r²SCAN predicts that AlTaO4 in I41md has a highest phonon frequency of 891 cm-1, a mean phonon frequency of 420 cm-1, a Debye temperature of the mean phonon frequency of 806 K, a widest phonon gap of 30 cm-1, a zero point energy of 78.2 meV/atom and an isochoric specific heat at 298 K of 0.389 J/(g K).

r²SCAN gives LaCrSe3 in Pnma (remark: may be too low, without LO-TO splitting) a highest phonon frequency of 285 cm-1.

r²SCAN predicts that copper(I) tetracyanoborate in P-43m has a highest phonon frequency of 2315 cm-1, a mean phonon frequency of 620 cm-1, a Debye temperature of the mean phonon frequency of 1189 K, a widest phonon gap of 1318 cm-1, a zero point energy of 115.3 meV/atom and an isochoric specific heat at 298 K of 0.920 J/(g K).

r²SCAN predicts that CNGS (CNGS) has a highest phonon frequency of 1040 cm-1, a highest longitudinal phonon frequency at gamma of 1037 cm-1, a mean phonon frequency of 407 cm-1, a Debye temperature of the mean phonon frequency of 781 K, a widest phonon gap of 69 cm-1 and a zero point energy of 75.7 meV/atom.

r²SCAN predicts that thenardite (sodium sulphate) has a highest phonon frequency of 1202 cm-1, a highest longitudinal phonon frequency at gamma of 1201 cm-1, a mean phonon frequency of 435 cm-1, a Debye temperature of the mean phonon frequency of 835 K, a widest phonon gap of 338 cm-1 and a zero point energy of 81.0 meV/atom.

r2SCAN+rVV10 predicts that Sr2CaTe3 in P-3m1 has a highest phonon frequency of 213 cm-1, a highest longitudinal phonon frequency at gamma of 213 cm-1, a mean phonon frequency of 107 cm-1, a Debye temperature of the mean phonon frequency of 206 K, a widest phonon gap of 0 cm-1 and a zero point energy of 20.0 meV/atom.

r2SCAN+rVV10 predicts that (C6H8N4)I2 in C2/m has a highest phonon frequency of 3356 cm-1, a highest longitudinal phonon frequency at gamma of 3356 cm-1, a mean phonon frequency of 1086 cm-1, a Debye temperature of the mean phonon frequency of 2083 K, a widest phonon gap of 1580 cm-1 and a zero point energy of 201.9 meV/atom.

r²SCAN predicts that La3AlCrS7 in P21 has a highest phonon frequency of 491 cm-1, a highest longitudinal phonon frequency at gamma of 489 cm-1, a mean phonon frequency of 200 cm-1, a Debye temperature of the mean phonon frequency of 385 K, a widest phonon gap of 63 cm-1 and a zero point energy of 37.3 meV/atom.

r2SCAN+rVV10 predicts that sanguite (potassium copper trichloride) has a highest phonon frequency of 339 cm-1, a mean phonon frequency of 152 cm-1, a Debye temperature of the mean phonon frequency of 291 K, a widest phonon gap of 54 cm-1, a zero point energy of 28.2 meV/atom and an isochoric specific heat at 298 K of 0.564 J/(g K).

r²SCAN predicts that BaLa2(TeO6)(O2) in P-1 has a highest phonon frequency of 912 cm-1, a mean phonon frequency of 314 cm-1, a Debye temperature of the mean phonon frequency of 602 K, a widest phonon gap of 215 cm-1, a zero point energy of 58.4 meV/atom and an isochoric specific heat at 298 K of 0.357 J/(g K).

r²SCAN predicts that Al(TeO3)F in P21/c has a highest phonon frequency of 836 cm-1, a highest longitudinal phonon frequency at gamma of 836 cm-1, a mean phonon frequency of 395 cm-1, a Debye temperature of the mean phonon frequency of 757 K, a widest phonon gap of 0 cm-1 and a zero point energy of 73.4 meV/atom.

r2SCAN+rVV10 gives TlCdCl3 in Pnma a highest phonon frequency of 245 cm-1, a mean phonon frequency of 120 cm-1, a Debye temperature of the mean phonon frequency of 231 K, a widest phonon gap of 0 cm-1, a zero point energy of 22.4 meV/atom and an isochoric specific heat at 298 K of 0.284 J/(g K).

r2SCAN+rVV10 gives Sr2CaSe3 in P-3m1 a highest phonon frequency of 250 cm-1, a highest longitudinal phonon frequency at gamma of 250 cm-1, a mean phonon frequency of 131 cm-1, a Debye temperature of the mean phonon frequency of 251 K, a widest phonon gap of 0 cm-1 and a zero point energy of 24.3 meV/atom.

r2SCAN+rVV10 predicts that Ba2GeP2 in P21/c has a highest phonon frequency of 392 cm-1, a highest longitudinal phonon frequency at gamma of 392 cm-1, a mean phonon frequency of 155 cm-1, a Debye temperature of the mean phonon frequency of 297 K, a widest phonon gap of 78 cm-1 and a zero point energy of 28.8 meV/atom.

r²SCAN gives ZnP3 in Pmmn a highest phonon frequency of 468 cm-1.

r2SCAN+rVV10 predicts that Rb4La3CeSe8 in R-3m has a highest phonon frequency of 193 cm-1, a highest longitudinal phonon frequency at gamma of 193 cm-1, a mean phonon frequency of 107 cm-1, a Debye temperature of the mean phonon frequency of 204 K, a widest phonon gap of 0 cm-1 and a zero point energy of 19.8 meV/atom.